## YNi2CuGa4(11-20) in No. 166, thickness t = 6.1 Å
DFT-PBEsol results
density of states within about 0.2 eV of the Fermi level: 0.436 states/eV per atom

## Sc2Co3CuAu3 in No. 8
DFT-PBEsol results
calculated band gap: 0.00 eV

## Ti5Ru4Rh(101) in No. 123, thickness t = 12.0 Å
optB88-vdW results
remark: doubtful: it includes the strain energy of another functional's geometry
surface energy: 2.92 J/m²

## EuCd2Sb2 in No. 164
MS-B86bl results
remark: doubtful: it includes the strain energy of another functional's geometry
formation energy: -0.51 eV per atom